DFT results

[r2SCAN] ordered Mg0.25Zn0.75 (P63/mmc, no. 194) (remark: doubtful: the cell and its end members may not have kept one structure): enthalpy of mixing ΔH_mix with respect to pure P63/mmc magnesium and P63/mmc zinc = -55.89 meV per atom
[r2SCAN] diamond-cubic Ge (Fd-3m), (111) surface, 6.7 Å film, hydrogen-capped: electron affinity (EA) = 4.0 eV
[LDA] BiCuAu (P4/nmm, no. 129), (100)-oriented surface, 10.5-Å-thick slab: density of electronic states g(E) within roughly 0.2 eV on either side of the Fermi level = 0.368 states/eV per atom
[PBE] AlAs (aluminum arsenide), Al_As^{0}, 54-atom supercell: highest spin moment of any atom = 0.190 μB